Crystal, Space group, System, Functional, Result
YRhGa, Pnma, -, r2SCAN with the coupling to phonons, "Sommerfeld coefficient γ (r2SCAN, SOC-corrected where applicable) 6.51 mJ/(mol K²)"
Sc5NbN4, No. 12, -, r2SCAN with the coupling to phonons, "Sommerfeld coefficient γ (r2SCAN, SOC-corrected where applicable) 7.42 mJ/(mol K²)"
Cu8Si, No. 139, -, r2SCAN with the coupling to phonons, "Sommerfeld coefficient γ (r2SCAN, SOC-corrected where applicable) 7.42 mJ/(mol K²)"
WRu3, No. 187, -, "Eliashberg theory (on r2SCAN's linear response, with PBEsol's spin-orbit correction)", "Sommerfeld coefficient γ (r2SCAN, SOC-corrected where applicable) 17.99 mJ/(mol K²); Tc (anisotropic Eliashberg, r2SCAN, any SOC correction included) 8.6 K; electron-phonon coupling parameter λel-ph 0.83; superconducting critical temperature Tc from the isotropic Eliashberg equations 8.4 K; relative spread of the superconducting gap over the Fermi surface (r2SCAN, with any SOC correction) 27 %; r2SCAN London penetration depth λL in the clean limit, including any SOC correction 39 nm"
ScZr2N3, No. 71, spin-orbit: if heavy, r2SCAN with the coupling to phonons, "Sommerfeld coefficient γ (r2SCAN, SOC-corrected where applicable) 5.38 mJ/(mol K²)"
LaRhGa4, Pmma, spin-orbit: if heavy, r2SCAN with the coupling to phonons, "Sommerfeld coefficient γ (r2SCAN, SOC-corrected where applicable) 5.46 mJ/(mol K²)"
Na3BaGe3, No. 176, -, r2SCAN with the coupling to phonons, "Sommerfeld coefficient γ (r2SCAN, SOC-corrected where applicable) 11.51 mJ/(mol K²)"
NbMoGaC, No. 164, -, r2SCAN with the coupling to phonons, "Sommerfeld coefficient γ (r2SCAN, SOC-corrected where applicable) 8.01 mJ/(mol K²)"